Calculated properties

Formula, Space group, Functional, Result, experimental value
NaZn(SO₄)F, C2/c, r²SCAN, electron DOS mass mde 0.51 m_0; CB effective density of states at 300 K 9.2e+18 per cm³; energy difference between the first and second conduction bands 2.46 eV; effective mass of a hole (m*h) 3.8 m_0; DOS effective mass m*_DOS (holes) 10 m_0; effective density of states for holes at T = 300 K 8.2e+20 per cm³, -
orthorhombic calcium zirconium trioxide, Pnma, r²SCAN, electron DOS mass mde 0.95 m_0; CB effective density of states at 300 K 2.3e+19 per cm³; energy difference between the first and second conduction bands 0.08 eV; effective mass of a hole (m*h) 2.7 m_0; DOS effective mass m*_DOS (holes) 3.9 m_0; effective density of states for holes at T = 300 K 2e+20 per cm³, -
Mg3Sb2, R-3c, r2SCAN+rVV10, electron DOS mass mde 0.76 m_0; CB effective density of states at 300 K 1.7e+19 per cm³; energy difference between the first and second conduction bands 0.00 eV; effective mass of a hole (m*h) 0.35 m_0; DOS effective mass m*_DOS (holes) 0.61 m_0; effective density of states for holes at T = 300 K 1.2e+19 per cm³, "Mg3Sb2 (hexagonal, P-3m1): hole mass = 0.57 m_e (density-of-states)"
ScCrN2, R-3m, r²SCAN, electron DOS mass mde 4.5 m_0; CB effective density of states at 300 K 2.4e+20 per cm³; energy of the next same-spin conduction band above the lowest conduction band 0.00 eV; effective mass of a hole (m*h) 1.2 m_0; DOS effective mass m*_DOS (holes) 1.3 m_0; effective density of states for holes at T = 300 K 3.9e+19 per cm³, -
C₉H₁₄O₂, P2₁, r2SCAN+rVV10, electron DOS mass mde 11 m_0; CB effective density of states at 300 K 9.6e+20 per cm³; energy difference between the first and second conduction bands 0.00 eV; effective mass of a hole (m*h) 4.8 m_0; DOS effective mass m*_DOS (holes) 7.0 m_0; effective density of states for holes at T = 300 K 4.6e+20 per cm³, -
CaLaAgTeSe₂, Cmcm, r2SCAN+rVV10, electron DOS mass mde 1.4 m_0; CB effective density of states at 300 K 4.1e+19 per cm³; energy difference between the first and second conduction bands 0.10 eV; effective mass of a hole (m*h) 0.64 m_0; DOS effective mass m*_DOS (holes) 1.3 m_0; effective density of states for holes at T = 300 K 3.6e+19 per cm³, -
RaGdCuSe₃, Cmcm, r2SCAN+rVV10, electron DOS mass mde 0.61 m_0; CB effective density of states at 300 K 1.2e+19 per cm³; energy of the next same-spin conduction band above the lowest conduction band 0.46 eV; effective mass of a hole (m*h) 0.83 m_0; DOS effective mass m*_DOS (holes) 0.92 m_0; effective density of states for holes at T = 300 K 2.2e+19 per cm³, -
Cs₂I₃O₈(IO₃), P6₃, r²SCAN, electron DOS mass mde 10 m_0; CB effective density of states at 300 K 8.1e+20 per cm³; energy difference between the first and second conduction bands 0.00 eV; effective mass of a hole (m*h) 6.3 m_0; DOS effective mass m*_DOS (holes) 7.4 m_0; effective density of states for holes at T = 300 K 5e+20 per cm³, -
FrBr₂, I4/mmm, r2SCAN+rVV10, electron DOS mass mde 2.3 m_0; CB effective density of states at 300 K 8.7e+19 per cm³; energy difference between the first and second conduction bands 2.18 eV; effective mass of a hole (m*h) 1.1 m_0; DOS effective mass m*_DOS (holes) 4.7 m_0; effective density of states for holes at T = 300 K 2.6e+20 per cm³, -
C18H16O3, P-1, r2SCAN+rVV10, electron DOS mass mde 10 m_0; CB effective density of states at 300 K 8.2e+20 per cm³; energy difference between the first and second conduction bands 0.00 eV; effective mass of a hole (m*h) 33 m_0; DOS effective mass m*_DOS (holes) 15 m_0; effective density of states for holes at T = 300 K 1.4e+21 per cm³, -
C₁₃H₁₉BO₃, P1̄, r2SCAN+rVV10, electron DOS mass mde 9.8 m_0; CB effective density of states at 300 K 7.7e+20 per cm³; energy difference between the first and second conduction bands 0.06 eV; effective mass of a hole (m*h) 6.1 m_0; DOS effective mass m*_DOS (holes) 9.1 m_0; effective density of states for holes at T = 300 K 6.9e+20 per cm³, -
Na₂NpTaN₄, P2/m, r²SCAN, electron DOS mass mde 1.8 m_0; CB effective density of states at 300 K 6e+19 per cm³; energy of the next same-spin conduction band above the lowest conduction band 0.24 eV; effective mass of a hole (m*h) 3.1 m_0; DOS effective mass m*_DOS (holes) 6.9 m_0; effective density of states for holes at T = 300 K 4.6e+20 per cm³, -